Crystal & Space group & Case & Method & Remark & Substitutional energy [eV] \\
\hline
SnGe & P-4m2 & P substituting for Ge (next to 2 Ge and 2 Sn), 1 in 16 & DFT-LDA & doubtful & 0.27 \\
ordered AuIn$_{0.5}$Al$_{1.5}$ & P$\bar{4}$m2 & Ge$_\text{In}$, on 1 of 4 sublattice sites & r2SCAN+D3(BJ) & doubtful: it includes the strain energy of another functional's geometry & 0.50 \\
Pd2 Ta1 & Immm & In$_\text{Ta}$, on 1 of 9 sublattice sites & PET-OMAD-S (machine-learned potential) & - & 0.51 \\
Ag2 Au1 Sn1 & P4/mmm & Mg$_\text{Ag}$, on 1 of 16 sublattice sites & DFT (PBEsol) & doubtful & -0.85 \\